Task: estimate the r2SCAN+U result for Ca3AgV4(PO4)8 [C2/m] (remark: the magnetic order is undecided).
Answer: magnetization M 0.00 μB/atom

Task: estimate the r2SCAN+rVV10 result for Pd3Te8 [R-3].
Answer: magnetization M 0.00 μB/atom

Task: estimate the r2SCAN+rVV10 result for AcHgBi2 [P4/mmm].
Answer: magnetization M 0.00 μB/atom

Q: What does HSE06+D3 give for AgInTeSe [I2_12_12_1]?
A: The magnetization M is 0.00 μB/atom.

Task: estimate the HSE06+D3 result for LiZnI3 [Cmc21].
Answer: magnetization M 0.00 μB/atom

Task: estimate the LDA result for Zr6O2N [Pnnm].
Answer: magnetization M 0.00 μB/atom

Q: What does BEEF-vdW give for EuMgPd [Pnma] (remark: the magnetic order is undecided)?
A: The magnetization M is 2.37 μB/atom.

Q: What does r2SCAN+rVV10 give for Zn(C4H6N2)(HPO3) [P2_12_12_1]?
A: The magnetization M is 0.00 μB/atom.

Q: What does r2SCAN+D4 give for ordered SiTe0.25S0.75 [P-1]?
A: The magnetization M is 0.00 μB/atom.

Task: estimate the r2SCAN result for Rh2Te3 [R-3c].
Answer: magnetization M 0.00 μB/atom

Task: estimate the r2SCAN+D4 result for Li2TeI6 [R-3].
Answer: magnetization M 0.00 μB/atom

Task: estimate the HSE06 result for YAgO2 [P6_3/mmc].
Answer: magnetization M 0.00 μB/atom

Q: What does r2SCAN give for Nb3W2B6 [Cmmm]?
A: The magnetization M is 0.00 μB/atom.

Q: What does rev-vdW-DF2 give for Cs2AuZn2 [P3m1]?
A: The magnetization M is 0.00 μB/atom.

Task: estimate the r2SCAN result for SrCu2Ga [R-3m].
Answer: magnetization M 0.00 μB/atom

Q: What does r2SCAN+rVV10 give for Nb4FeSi [P4/mcc]?
A: The magnetization M is 0.00 μB/atom.

Q: What does r2SCAN give for YBrF2 [R-3m]?
A: The magnetization M is 0.00 μB/atom.

Task: estimate the r2SCAN+rVV10 result for Ca3ZnMnO6 [R-3c].
Answer: magnetization M 0.00 μB/atom

Task: estimate the r2SCANh result for LiCu15Mo8O32 [C2].
Answer: magnetization M 0.00 μB/atom

Q: What does rev-vdW-DF2 give for Lu2Se2S [Fddd]?
A: The magnetization M is 0.00 μB/atom.

Task: estimate the r2SCAN result for La3Pt8Au [R3m].
Answer: magnetization M 0.00 μB/atom

Task: estimate the r2SCAN result for WMn2Ni9 [P4/mmm].
Answer: magnetization M 0.00 μB/atom

Q: What does r2SCAN give for Hf3Al2N [P4_132] (remark: the magnetic order is undecided)?
A: The magnetization M is 0.07 μB/atom.

Task: estimate the r2SCAN result for Sr24Ca7PdO32 [R3m].
Answer: magnetization M 0.00 μB/atom